Simulation summary

Compound, Case, Theory, Remark, Barrier height from the separately adsorbed reactants [eV]
Al(CH3)2(a) + RhCl(CO)2(a) → Al(CH3)2Cl(a) + Rh(CO)2(a) on a Rh(211) surface, -, optB88-vdW//rev-vdW-DF2, "the same calculation in rev-vdW-DF2 missed its lab check; the barrier may be far too high, as the path may not begin at the reactant's lowest pose; only an estimate, as no saddle converged; further bonds break past the saddle", 1.29
CH2C(CH)CH2* + O* → CH2C(C)CH2* + OH* step on the (111) surface of Mo, -, r²SCAN+rVV10//rev-vdW-DF2, the same calculation in rev-vdW-DF2 missed its lab check, 0.87
reaction Ru(Me-amd)* + O* → Ru* + CH3NC(CH3)(O)NCH3* on Ru(0001), "Me-amd: N,N'-dimethylacetamidinate", RPBE//rev-vdW-DF2, "the saddle is only one stage's, and another may be higher; DFT didn't follow the whole path", 2.44
H2O_ads + O_ads → 2 OH_ads on the (111) surface of iridium, -, rev-vdW-DF2, this method missed its lab check; the top lies below the separated reactants or products, 0.28